Calculated properties

Task: estimate the r²SCAN+D3(BJ) result for bismuth disulfide [#12] (-0.8% [001] uniaxial strain).
Answer: conduction-band effective mass 0.43 m0

Task: estimate the OFR2 result for Cd1 O6 Ti1 W1 [#163] (remark: doubtful).
Answer: conduction-band effective mass 1.50 m0

Task: estimate the TASK result for P1 Rh1 Th1 [#216].
Answer: conduction-band effective mass 0.38 m0

Task: estimate the HLE16 result for Hf1 Pb1 S3 [#221] (remark: doubtful).
Answer: conduction-band effective mass 0.34 m0

Task: estimate the GGA-PBEsol result for ordered Sc0.75In0.25N [#15] ((001) in-plane biaxial strain of +1.5%).
Answer: conduction-band effective mass 0.40 m0

Task: estimate the MGGAC result for Cs4Pb2Cl4IBr3 [Amm2].
Answer: conduction-band effective mass 0.36 m0

Q: What does r²SCAN give for gahnite (zinc aluminate) ((111)-plane biaxial strain: +3.6%, cell clamped out of plane)?
A: The conduction-band effective mass is 0.34 m0.

Q: What does DFT-LDA give for sulfur [#154] ((11-20)-plane biaxial strain: +4.5%, cell clamped out of plane) (remark: doubtful)?
A: The conduction-band effective mass is 0.61 m0.

Task: estimate the TASK result for cobalt niobate [#12].
Answer: conduction-band effective mass 2.91 m0

Task: estimate the MGGAC result for Al2GaSe3 [C2/m].
Answer: conduction-band effective mass 0.73 m0

Task: estimate the GGA-PBEsol result for Ag2 As1 Cs2 P1 Rb2 [#6] (remark: doubtful).
Answer: conduction-band effective mass 0.41 m0

Task: estimate the DFT-LDA result for dibromogermane [#12] (remark: doubtful: it relaxed to a cell whose proportions differ from the given one's by over 8%).
Answer: conduction-band effective mass 0.35 m0

Q: What does GGA-PBEsol give for orthorhombic zinc silicon nitride?
A: The conduction-band effective mass is 0.33 m0.

Task: estimate the r²SCAN result for lead sulfite [#11] (+1.2% shear, axes [010] and [100]).
Answer: conduction-band effective mass 0.69 m0

Task: estimate the r²SCAN result for orthorhombic barium indate.
Answer: conduction-band effective mass 0.27 m0

Q: What does HSE give for Mg2 O4 Pb1 [#12]?
A: The conduction-band effective mass is 0.29 m0.

Task: estimate the r²SCAN result for Ca1 Cu2 O2 [#141] (remark: doubtful).
Answer: conduction-band effective mass 0.26 m0

Q: What does rev-vdW-DF2 give for Al1 Ga7 S3 Se5 [#156]?
A: The conduction-band effective mass is 0.15 m0.

Q: What does r²SCAN give for O12 Sb6 W1 [#148] (remark: doubtful)?
A: The conduction-band effective mass is 1.25 m0.

Task: estimate the DFT-LDA result for C18H12N2S2 [#2].
Answer: conduction-band effective mass 2.85 m0

Q: What does GGA-PBEsol give for yttrium(III) selenide [#164] (+2.25% shear, axes [1-100] and [0001]) (remark: doubtful)?
A: The conduction-band effective mass is 0.37 m0.

Q: What does GGA-PBEsol give for In2 S2 Se1 Te1 Zn1 [#1]?
A: The conduction-band effective mass is 0.13 m0.

Q: What does vdW-DF give for Cl2 Ga1 I2 Y1 [#2] ((001) in-plane biaxial strain of -1%) (remark: doubtful)?
A: The conduction-band effective mass is 1.39 m0.

Q: What does AM05 give for Ba3 Se4 Zn1 [#167]?
A: The conduction-band effective mass is 0.76 m0.

Q: What does r²SCAN+D3(BJ) give for Ga1 In2 S1 Se2 [#156] (at a pressure of 1.5 GPa)?
A: The conduction-band effective mass is 0.13 m0.

Q: What does r²SCAN give for Pb4ZnS4Te [I4/m]?
A: The conduction-band effective mass is 0.23 m0.

Q: What does rVV10 give for C4H3Cl2NS [#14] (at a pressure of 1.5 GPa)?
A: The conduction-band effective mass is 1.47 m0.

Task: estimate the DFT-LDA result for LiSeAsS [Cm] (+1% biaxial strain in the (100) plane).
Answer: conduction-band effective mass 0.08 m0

In experiments on unstrained CdTe (phase not stated), the electron mass is 0.096 m_e (at Γ).
Q: What does GGA-PBEsol give for cadmium telluride [#136] (+2.25% shear, axes [001] and [110])?
A: The conduction-band effective mass is 0.07 m0.

Q: What does r²SCAN give for Cu1 P1 S3 [#136] (at a pressure of 3 GPa)?
A: The conduction-band effective mass is 1.91 m0.

Q: What does BEEF-vdW give for F6 Fr2 Ni1 [#225]?
A: The conduction-band effective mass is 4.72 m0.

Task: estimate the GGA-PBEsol result for CuZn2P2O8 [P-1] (remark: doubtful).
Answer: conduction-band effective mass 3.48 m0